Simulation summary

We ran RPBE on rescaled rev-vdW-DF2 geometries on outward migration of sulfur at the Ir(211) stepped surface (1.4 S atoms/nm², from its most stable site 2.15 to 4.3 Å deep to that up to 2.15 Å deep) (remark: not checked against measurements; metastable, as a structure with a displaced host atom lies over 1 eV lower; the saddle leads to a state with a displaced host atom; not the effective barrier, as the route passes a lower minimum that would trap the atom) and found that its E<sub>TS</sub> − E<sub>IS</sub> without zero-point energy is 0.15 eV.
We ran rev-vdW-DF2 on fluorine diffusion from below toward the Cu(110) surface (1.8 F atoms/nm², from its most stable site 2.15 to 4.3 Å deep to that on the surface) (remark: not checked against measurements; a whole plane shifted sideways, so it may depend on the slab's size; metastable, as a structure with a displaced host atom lies lower; the saddle leads to a state with a displaced host atom; not the effective barrier, as the route passes a lower minimum that would trap the atom) and found that its E<sub>TS</sub> − E<sub>IS</sub> without zero-point energy is 0.03 eV.
When inward migration of P at the Si-terminated t-MoSi<sub>2</sub>(112) surface (1.2 P atoms/nm², from its most stable site up to 2.15 Å deep to that 2.15 to 4.3 Å deep) is calculated with BEEF-vdW on rescaled rev-vdW-DF2 geometries (remark: not checked against measurements; a host atom moved far off its site; metastable, as a structure with a displaced host atom lies over 1 eV lower; the saddle leads to a state with a displaced host atom; not the effective barrier, as the route passes a lower minimum that would trap the atom), the E<sub>TS</sub> − E<sub>IS</sub> without zero-point energy is 1.63 eV.
We ran RPBE on rescaled rev-vdW-DF2 geometries on outward diffusion of O at the Si/Ti-terminated TiSi(210) surface (axes b < c < a, the most weakly bound atom of an adsorbed layer of 5.1 O atoms/nm² (5 per cell), with the others left on the surface, from its most stable site 2.15 to 4.3 Å deep to that up to 2.15 Å deep) (remark: not checked against measurements; not the effective barrier, as the route passes a lower minimum that would trap the atom) and found that its E<sub>TS</sub> − E<sub>IS</sub> without zero-point energy is 0.61 eV.